PBEsol gives the band of the torsion of CH3 bonded to N (mixed with the antisymmetric Hf-N stretch of N bonded to two C and Hf; rock of CH3 bonded to N; one mode per cell) at the reacting site before the step O-H* + O-Hf(C5H5)(NMe2)2* → (O)2Hf(C5H5)(NMe2)* + HNMe2 (earlier: HfCp(NMe2)3 binds at O-H and loses NMe2 as HNMe2) on amorphous SiO2 with a surface OH density of 4.1 nm⁻² (1.5 nm² cell) (remark: not checked against measurements; one small patch, and a learned potential made the glass) an IIR per cell (E ⊥ surface) of 0.2 km/mol.